Computed values

compound, space group, case, method, remark, result
monoclinic Co2Pt5Ni5, No. 12, -, r2SCAN meta-GGA, -, lattice parameter along the a axis 11.30 angstrom; unit-cell parameter b 3.654 angstrom; lattice parameter c 8.348 angstrom
PdAuCuSn2, -, "film with its surfaces parallel to the (11-20) planes, slab thickness of about 9 Å, surface indexed in the ordered cell", HSE06 hybrid DFT, -, electron work function 4.54 eV
TiAl2, I41/amd, "Zn substituting for Ti, 1 in 8", optB88-vdW, doubtful: it includes the strain energy of another functional's geometry, ΔE_sub 1.65 eV
trigonal Fe7GaAl4(10-10) slab, No. 164, 10.5 Å thick, r2SCAN meta-GGA, -, total magnetic moment per atom 1.38 μB/atom
monoclinic Sr5N2Se2(110) slab, No. 12, 9.2 Å thick, HSEsol, doubtful: it includes the strain energy of another functional's geometry, surface energy 0.58 J m⁻²
monoclinic InSb5Te9, No. 8, "two-dimensional crystal, 1L nanosheet", HSE06+D3, -, mean nearest-neighbour distance 2.968 angstrom; z_max − z_min of the atomic positions 7.338 angstrom; lattice parameter along the a axis 4.237 angstrom; unit-cell parameter b 22.04 angstrom
TiNb7, I4/mmm, "Cr substituting for Nb (site 2 of 3), 1 in 28", r2SCAN meta-GGA, -, density of electronic states g(E) within roughly 0.4 eV on either side of the Fermi level 1.439 states/eV per atom
tetragonal V8Ir(110) slab, No. 139, 12.6 Å thick, SevenNet-l3i5 (machine-learned potential), -, surface energy 2.39 J m⁻²
trigonal YInSe3, No. 156, -, HSE06+D3(BJ), -, "calculated direct gap Eg,dir 1.467 eV; direction-averaged hole mass mh (harmonic mean) 0.551 mₑ"
BeHg4Te5, -, "film with its surfaces parallel to the (010) planes, ≈9-Å-thick layer with the outermost Te substituted by Se, indices in the ordered crystal's lattice basis", HSE12, -, electron affinity 4.21 eV
chalcopyrite cadmium tin phosphide, No. 122, "manganese replacing cadmium (Mn(Cd)), substitution level 1/8", MACE-MPA-0 (machine-learned potential), -, ΔE_sub 0.57 eV
monoclinic ordered As2Te1.5S1.5, No. 8, -, PET-OMat-S+D3(BJ) (machine-learned potential), -, incompressibility 35 GPa
Pd5Ag3, Fmmm, -, DFT-LDA, -, density of electronic states g(E) within roughly 0.4 eV on either side of the Fermi level 0.911 states/eV per atom
monoclinic Ti5MnIr6, No. 10, "tantalum replacing titanium (Ta(Ti)) (next to 8 Ir and 4 Ti), substitution level 1/10", DFT-LDA, not the ground state, density of electronic states g(E) within roughly 0.4 eV on either side of the Fermi level 0.830 states/eV per atom; spin polarisation near the Fermi level -10.72 %; total magnetization of the cell 7.072 Bohr magnetons; largest on-site spin moment 3.215 Bohr magnetons
Mn2Fe, C2/m, "(100) surface, 17.3 Å film", HISS, -, calculated band gap 0.00 eV
monoclinic W3VS7Se, No. 6, "neutral sulfur vacancy (Vac(S)) (site 4 of 7), pure-element reservoirs, 24-atom supercell", MACE-MPA-0 (machine-learned potential), doubtful: it includes the strain energy of another functional's geometry, formation energy 2.63 eV